First-principles data

| Formula | Space group | System | Method | Remark | Result |
|---|---|---|---|---|---|
| rhombohedral CdHgS<sub>2</sub> | #160 | +0.5% [11-20] uniaxial strain | WC | - | energy relative to the unstrained cell 0.102 meV/atom; uniaxial stress, positive in tension 0.250 GPa |
| trigonal GaAl<sub>2</sub>AsSb<sub>2</sub> | #156 | -2.25% (0001) biaxial strain, out-of-plane dimension fixed | PBE | - | energy relative to the unstrained cell 12.38 meV/atom; mean in-plane stress, positive in tension -3.279 GPa |
| monoclinic GeSi<sub>2</sub>N<sub>4</sub> | #6 | under biaxial strain of +1% in the (001) plane | PET-OMat-S (machine-learned potential) | - | energy relative to the unstrained cell 2.861 meV/atom; mean in-plane stress, positive in tension 3.989 GPa |
| tetragonal InGa<sub>2</sub>ScN<sub>4</sub> | #111 | +2% [100] uniaxial strain | PBEsol | - | energy relative to the unstrained cell 1.594 meV/atom; uniaxial stress, positive in tension 2.082 GPa |
| orthorhombic SrHgPBr | #25 | -2% [010] uniaxial strain | MACE-MPA-0+D3(BJ) (machine-learned potential) | - | energy relative to the unstrained cell 3.104 meV/atom; uniaxial stress, positive in tension -1.571 GPa |
| orthorhombic PdAuSn<sub>8</sub> | #21 | +2% (001) biaxial strain, out-of-plane dimension fixed | PBEsol | doubtful | energy relative to the unstrained cell 8.429 meV/atom |
| orthorhombic SnGeO<sub>4</sub> | #65 | under biaxial strain of +1% in the (001) plane | PBEsol | - | energy relative to the unstrained cell 1.932 meV/atom; mean in-plane stress, positive in tension 3.165 GPa |
| 1T-HfSe2 | P-3m1 | -1.5% biaxial strain in the (0001) plane | optB86b-vdW | - | energy relative to the unstrained cell 5.178 meV/atom; mean in-plane stress, positive in tension -2.221 GPa |
| monoclinic ZrCl<sub>4</sub> | #13 | +1.2% [100] uniaxial strain | PBE+D3(BJ) | - | energy relative to the unstrained cell 0.063 meV/atom; uniaxial stress, positive in tension 0.140 GPa |
| tetragonal YMnBi<sub>2</sub> | #139 | under biaxial strain of +1.5% in the (100) plane | MACE-MPA-0 (machine-learned potential) | - | energy relative to the unstrained cell 2.743 meV/atom; mean in-plane stress, positive in tension 1.114 GPa |
| trigonal Mn<sub>2</sub>NiO<sub>3</sub> | #164 | -2.4% [0001] uniaxial strain | rigid-ion Morse (force field) | - | energy relative to the unstrained cell 4.036 meV/atom; uniaxial stress, positive in tension -5.132 GPa |
| orthorhombic LiCaN | #62 | under biaxial strain of -2% in the (001) plane | PET-OMat-S (machine-learned potential) | - | energy relative to the unstrained cell 5.123 meV/atom; mean in-plane stress, positive in tension -2.918 GPa |
| zincblende SiGe | #216 | under biaxial strain of -0.8% in the (001) plane | PET-MAD-S 1.6 (machine-learned potential) | - | energy relative to the unstrained cell 1.018 meV/atom; mean in-plane stress, positive in tension -1.012 GPa |
| monoclinic WMoSi<sub>4</sub> | #3 | +2% (001) biaxial strain, out-of-plane dimension fixed | PET-OMat-S (machine-learned potential) | - | energy relative to the unstrained cell 16.25 meV/atom; mean in-plane stress, positive in tension 9.204 GPa |
| hexagonal BiTeCl | #186 | under biaxial strain of -1% in the (0001) plane | revPBE+D3(BJ) | - | energy relative to the unstrained cell 1.128 meV/atom; mean in-plane stress, positive in tension -0.578 GPa |
| monoclinic Ta<sub>3</sub>Nb<sub>3</sub>AsP<sub>5</sub> | #8 | -2.4% [001] uniaxial strain | PBEsol | - | energy relative to the unstrained cell 7.145 meV/atom; uniaxial stress, positive in tension -5.922 GPa |
| hexagonal BN | #187 | -0.5% [11-20] uniaxial strain | rev-vdW-DF2 | - | energy relative to the unstrained cell 0.623 meV/atom; uniaxial stress, positive in tension -4.264 GPa |
| rhombohedral HfZr<sub>2</sub>Ti<sub>2</sub>N<sub>5</sub> | #160 | under biaxial strain of -0.75% in the (0001) plane | MACE-MPA-0 (machine-learned potential) | - | energy relative to the unstrained cell 1.760 meV/atom; mean in-plane stress, positive in tension -3.410 GPa |
| monoclinic PtSSe | #12 | -0.5% [001] uniaxial strain | PBE+D3(BJ) | - | energy relative to the unstrained cell 0.196 meV/atom; uniaxial stress, positive in tension -0.714 GPa |
| rhombohedral CdHgAsI | #160 | under biaxial strain of +1.5% in the (11-20) plane | PBEsol | - | energy relative to the unstrained cell 1.858 meV/atom; mean in-plane stress, positive in tension 0.635 GPa |
| monoclinic K<sub>2</sub>SbNbO<sub>6</sub> | #6 | +3% shear, axes [100] and [010] | SevenNet-l3i5 (machine-learned potential) | - | energy relative to the unstrained cell 3.207 meV/atom; shear stress 2.586 GPa |
| L10 NiFe | #123 | +3% [001] uniaxial strain | EAM (force field) | - | energy relative to the unstrained cell 2.530 meV/atom; uniaxial stress, positive in tension 2.536 GPa |
| rhombohedral Ba<sub>2</sub>LaTaO<sub>6</sub> | #148 | under biaxial strain of +3% in the (0001) plane | PBE | - | energy relative to the unstrained cell 18.88 meV/atom; mean in-plane stress, positive in tension 6.083 GPa |
| orthorhombic Ba<sub>2</sub>TiSnO<sub>6</sub> | #38 | +2.4% [100] uniaxial strain | PET-OMat-S (machine-learned potential) | - | energy relative to the unstrained cell 4.575 meV/atom; uniaxial stress, positive in tension 4.216 GPa |